Simulation summary

| Compound | Symmetry | Functional | Result | expt. |
|---|---|---|---|---|
| NiAs-type zirconium monotelluride | - | GGA-PBE | calculated density 7.54 g/cm3; ΔE vs. competing phases 56 meV/atom; cohesive energy per atom 5.16 eV atom⁻¹; density of states at the Fermi level 0.37 per eV per atom | - |
| BrHIRb | Ima2 | r2SCAN+rVV10 | calculated density 3.69 g/cm3; ΔE vs. competing phases 10 meV/atom; cohesive energy per atom 2.54 eV atom⁻¹ | - |
| tellurium dioxide (TeO$_{2}$) | P2$_{1}$/c | GGA-PBEsol | calculated density 5.77 g/cm3 | TeO2 (paratellurite, P41212): density 5.9 g/cm³ (single crystal, 293 K) |
| germanium disulfide (GeS$_{2}$) | P4$_{2}$/nmc | r2SCAN+rVV10 | calculated density 3.42 g/cm3; ΔE vs. competing phases 26 meV/atom; cohesive energy per atom 3.78 eV atom⁻¹ | GeS2 (orthorhombic, Fdd2): density 3.01 g/cm³; GeS2 (phase not stated): cohesive energy 3.63 eV per atom (heats of formation) |
| RbNa2Bi | P63/mmc | r2SCAN+rVV10 | calculated density 3.70 g/cm3; ΔE vs. competing phases 114 meV/atom; cohesive energy per atom 1.80 eV atom⁻¹; density of states at the Fermi level 0.01 per eV per atom | - |
| O$_{4}$Rb$_{2}$TiZn | Cmc2$_{1}$ | r²SCAN | calculated density 3.99 g/cm3; cohesive energy per atom 4.73 eV atom⁻¹ | - |
| ordered SrMg$_{1.5}$Zn$_{0.5}$ | P6$_{3}$/mmc | r²SCAN | calculated density 3.04 g/cm3; ΔE vs. competing phases 25 meV/atom; cohesive energy per atom 1.82 eV atom⁻¹; density of states at the Fermi level 0.56 per eV per atom | - |
| KAcHf2O6 | Pmn21 | GGA-PBEsol | calculated density 8.63 g/cm3 | - |
| BaBr$_{2}$Cl$_{2}$Pb | Pc | r²SCAN | calculated density 5.29 g/cm3; cohesive energy per atom 3.69 eV atom⁻¹ | - |
| BaCu$_{2}$ | Cmcm | r²SCAN | calculated density 4.75 g/cm3; cohesive energy per atom 3.21 eV atom⁻¹; density of states at the Fermi level 0.534 per eV per atom | - |
| B$_{2}$CTc$_{2}$ | P6$_{3}$/mmc | r²SCAN | calculated density 8.23 g/cm3; cohesive energy per atom 6.79 eV atom⁻¹; density of states at the Fermi level 0.233 per eV per atom | - |
| LiO$_{8}$TbW$_{2}$ | C2 | r²SCAN | calculated density 7.44 g/cm3; ΔE vs. competing phases 16 meV/atom | - |
| ordered NdTa$_{0.25}$Nb$_{0.75}$O$_{4}$ | P2 | r²SCAN | calculated density 6.69 g/cm3; ΔE vs. competing phases 1 meV/atom | - |
| Au$_{2}$BaKSb$_{2}$ | P$\bar{3}$m1 | r2SCAN+rVV10 | calculated density 7.25 g/cm3; ΔE vs. competing phases 14 meV/atom; cohesive energy per atom 3.47 eV atom⁻¹; density of states at the Fermi level 0.24 per eV per atom | - |
| LiSnAsTe | Pca21 | r²SCAN | calculated density 4.58 g/cm3; ΔE vs. competing phases 43 meV/atom; cohesive energy per atom 2.99 eV atom⁻¹ | - |
| FrO$_{6}$TaU | P4$_{1}$22 | r²SCAN | calculated density 7.74 g/cm3; ΔE vs. competing phases -35 meV/atom | - |